RPBE gives a HfSbSeSi4TiZr(0 0 1) slab (Amm2, #38) (remark: on the second side of (001), next to Se and Zr) a barrier to splitting gaseous H2 in RPBE of 2.18 eV, a transition-state energy for splitting H2 in RPBE of 2.18 eV and an energy of H2's fragments side by side in RPBE of 1.90 eV.
DFT (r2SCAN) gives Hf3W4C7 (P63/mmc) a bulk modulus of 332 GPa.